{"compound": "Ta10Nb", "system": "thin (001)-oriented layer, roughly 7 Å in thickness, a {510} face of the cubic parent, outermost tantalum substituted with tungsten", "method": "r2SCAN", "DOS near EF (about ±0.2 eV) [states/eV per atom]": 0.941}
{"compound": "NbWS2Te2", "space_group": "Cm", "system": "sheet, 2 layers", "method": "r2SCAN+D3(BJ)", "DOS near EF (about ±0.2 eV) [states/eV per atom]": 0.589}